DFT results

| formula | case | theory | manganese 3d content of the orbital vacated by vertical electron removal [%] | carbon 2p content of the orbital vacated by vertical electron removal [%] | oxygen 2p content of the orbital vacated by vertical electron removal [%] | r_rms of the orbital vacated on vertical ionisation [Å] |
|---|---|---|---|---|---|---|
| gaseous MnI(CO)2 | name: dicarbonyliodomanganese | ωB97M-V//ωB97X-D3(BJ) | 50 | 27 | 16 | 1.8 |